Compound & Symmetry & System & Functional & Result \\
\hline
ordered Hf$_{2}$In$_{0.5}$Al$_{0.5}$ & No. 187 & - & WC & density of states within about 0.2 eV of the Fermi level 0.995 states/eV per atom \\
TiZrSn$_{2}$As$_{2}$ & No. 99 & - & LDA (VWN) & density of states within about 0.2 eV of the Fermi level 0.490 states/eV per atom \\
ordered SnS$_{1.5}$Te$_{0.5}$ & No. 156 & - & revTPSS & density of states within about 0.2 eV of the Fermi level 0.233 states/eV per atom \\
MgZrIrCo & No. 216 & biaxial ε$_{∥}$ = +1.5%, (110) plane & HSE12 & density of states within about 0.2 eV of the Fermi level 0.055 states/eV per atom; energy relative to the unstrained cell 7.626 meV/atom; mean in-plane stress, positive in tension 5.154 GPa \\